First-principles data

## La3P2S in Immm
hybrid DFT (HSE06) results
softest optical mode frequency at q = 0 (negative if unstable): 105.6 1/cm

## ZrAuAg4 in P6/mmm, No. 191
SevenNet-l3i5 (machine-learned potential) results
softest optical mode frequency at q = 0 (negative if unstable): 21.80 1/cm

## CuAlSnSe4 in I-4, No. 82
DFT (LDA) results
softest optical mode frequency at q = 0 (negative if unstable): 67.41 1/cm

## ordered Cd0.25Hg0.25Zn0.5Se in P-42m, No. 111
PET-OMat-S+D3(BJ) (machine-learned potential) results
softest optical mode frequency at q = 0 (negative if unstable): 25.83 1/cm
κ_l,avg (300 K): 2.171 W m-1 K-1
300 K lattice thermal conductivity (LTC) transverse to the c axis: 2.317 W m-1 K-1
κ_L along the c axis at 300 K: 1.879 W m-1 K-1
average lattice thermal conductivity of the isotopically pure crystal at 300 K: 2.195 W m-1 K-1

## Hg3Se2Te in Imm2, No. 44
Stillinger-Weber (force field) results
softest optical mode frequency at q = 0 (negative if unstable): 49.32 1/cm

## Sr2ScRuO6 in Fm-3m, No. 225, in the unit cell of Ba2ScRuO6
DFT-PBEsol results
softest optical mode frequency at q = 0 (negative if unstable): -111.6 1/cm

## ordered AuAlSe1.5Te0.5 in C2, No. 5
SevenNet-0+D3(BJ) (machine-learned potential) results
remark: doubtful: it relaxed to a cell whose proportions differ from the given one's by over 8%
softest optical mode frequency at q = 0 (negative if unstable): 29.41 1/cm

## rubidium hydrosulfide in P2_1/m, No. 11, -1.5% (010) biaxial strain
DFT (r2SCAN) results
softest optical mode frequency at q = 0 (negative if unstable): 35.35 1/cm
average electronic part of the relative permittivity: 2.672
static refractive index n(0) averaged over directions: 1.635